| compound | space group | method | result | measured |
|---|---|---|---|---|
| KCuMnS2 | I-4m2 | r2SCAN | current spin polarization P (maximized over direction) 0.0 %; maximum altermagnetic spin splitting 0.00 eV; mean altermagnetic spin-splitting energy ⟨ΔE⟩ 0.000 eV | - |
| Gd6O7Se2 | P-3m1 | PBE | mean atomic volume 17 Å^3/atom | - |
| NaMnO2 | Pmmn | r²SCAN+U | crystal density 4.23 g/cm^3; energy relative to competing phases -73 meV atom⁻¹ | density = 4.2 g/cm³ (β) |
| Mg4Ni2TiO8 | I4/mmm | HSE06 | formation energy -2.5 eV/atom | - |